First-principles data

Crystal	Symmetry	Theory	L*	CIELAB a* (+ red, − green)	Colour coordinate b*	CIELAB chroma C*
monoclinic intermetallic La2YNi4Ga2	C2/m, #12	r²SCAN	79	0.00	3	3
tetragonal intermetallic ScAuAl2	P4/mmm, #123	r²SCAN	78	3	1	3
tetragonal intermetallic HfPd2Bi	P4/mmm, #123	r²SCAN	77	3	4	5
orthorhombic ordered BaSn0.5Ge1.5	Fmmm, #69	r²SCAN	68	2	-4	5
tetragonal intermetallic TaCo2Rh	P4/mmm, #123	r²SCAN	83	1	-2	2
orthorhombic intermetallic BaNiZn	Pnma, #62	r²SCAN	76	1	4	4
tetragonal La4PTe3	I4/mmm, #139	r²SCAN+rVV10	51	-4	-4	5
YMgAgZn	F-43m	r²SCAN	68	18	-5	19